At the PBEsol level, MnRhCoGe [F-43m, No. 216] (-2% uniaxial deformation along [111]) shows a near-Fermi-level density of states (DOS, window half-width ≈ 0.2 eV) of 0.279 states/eV per atom, a Fermi-surface average of v_F of 5.828 10⁵ m/s, a spin polarization around the Fermi energy of 83.79 %, a largest local magnetic moment (spin contribution) of 3.314 μB, a MCA energy (positive for easy-axis anisotropy) of -0.019 meV atom⁻¹ and a K_MCA (> 0 for an easy axis) of -0.245 MJ/m³.
At the r2SCAN level, CrSi (chromium monosilicide) [P2_12_12_1, No. 19] shows a near-Fermi-level density of states (DOS, window half-width ≈ 0.2 eV) of 0.970 states/eV per atom.
According to rev-vdW-DF2, I (iodine) [I4/mmm, No. 139] (under 4 GPa pressure) has a near-Fermi-level density of states (DOS, window half-width ≈ 0.2 eV) of 0.478 states/eV per atom and a Fermi-surface average of v_F of 12.60 10⁵ m/s.
At the r2SCAN level, Mn2Ge [P-62m] shows a near-Fermi-level density of states (DOS, window half-width ≈ 0.2 eV) of 0.397 states/eV per atom, a spin polarization around the Fermi energy of -44.51 % and a largest local magnetic moment (spin contribution) of 3.234 μB.
At the LDA level, Nb6MnMg [Pm-3, No. 200] (remark: doubtful) shows a near-Fermi-level density of states (DOS, window half-width ≈ 0.2 eV) of 0.767 states/eV per atom.
At the PBEsol level, LuNiP2 [P4/nmm] shows a near-Fermi-level density of states (DOS, window half-width ≈ 0.2 eV) of 0.747 states/eV per atom.
According to LDA, HfTiNi2Si2 [Amm2, No. 38] (biaxial ε_∥ = +1.5%, (001) plane) has a near-Fermi-level density of states (DOS, window half-width ≈ 0.2 eV) of 0.620 states/eV per atom.
According to vdW-DF, Y3PtLi2 [P-3m1] (on the lattice of Y3PtZn2) has a near-Fermi-level density of states (DOS, window half-width ≈ 0.2 eV) of 0.656 states/eV per atom.
According to AM05, TiAu2 [I4/mmm, No. 139] (biaxial ε_∥ = +0.75%, (110) plane) (remark: doubtful: the smearing may have much effect on the result) has a near-Fermi-level density of states (DOS, window half-width ≈ 0.2 eV) of 0.712 states/eV per atom, a spin polarization around the Fermi energy of 19.09 % and a largest local magnetic moment (spin contribution) of 0.190 μB.
At the LDA level, PtAgF6 [R-3] (at 8 GPa) shows a near-Fermi-level density of states (DOS, window half-width ≈ 0.2 eV) of 0.799 states/eV per atom.
At the PBEsol level, Nb4Ag3 [P6/mmm, No. 191] shows a near-Fermi-level density of states (DOS, window half-width ≈ 0.2 eV) of 0.991 states/eV per atom, a Voigt–Reuss–Hill shear modulus of 64.71 GPa, a VRH-averaged elastic modulus E of 172.6 GPa, an elastic tensor component C11 of 273.4 GPa, an elastic tensor component C12 of 153.5 GPa and an elastic tensor component C13 of 99.93 GPa.
According to r²SCAN+rVV10, Y2Ni3SnGe4 [P-4m2, No. 115] (at the lattice parameters of Y2Ni3AlGe4) has a near-Fermi-level density of states (DOS, window half-width ≈ 0.2 eV) of 0.294 states/eV per atom.
According to HSE06, Pt3Zn2Sn [P-3m1] has a near-Fermi-level density of states (DOS, window half-width ≈ 0.2 eV) of 0.309 states/eV per atom.
According to GFN1-xTB (tight binding), ZrWS3Se [Pm, No. 6] (+1.5% uniaxial deformation along [001]) (remark: doubtful: it relaxed to a cell whose proportions differ from the given one's by over 8%) has a near-Fermi-level density of states (DOS, window half-width ≈ 0.2 eV) of 0.876 states/eV per atom, a strain-induced change in total energy of 1.097 meV atom⁻¹ and a longitudinal stress in uniaxial tension (+) or compression (−) of 1.044 GPa.
According to LDA, MoP (molybdenum phosphide) [P6_3/mmc, No. 194] (biaxial ε_∥ = -1%, (0001) plane) has a near-Fermi-level density of states (DOS, window half-width ≈ 0.2 eV) of 0.415 states/eV per atom, a Fermi-surface average of v_F of 6.099 10⁵ m/s, a strain-induced change in total energy of 3.237 meV atom⁻¹ and a direction-averaged in-plane stress σ_ip (positive for tension) of -3.839 GPa.
At the r²SCAN-L level, BaMoH6 [R-3m, No. 166] shows a near-Fermi-level density of states (DOS, window half-width ≈ 0.2 eV) of 0.142 states/eV per atom, a spin polarization around the Fermi energy of 11.65 % and a largest local magnetic moment (spin contribution) of 2.218 μB.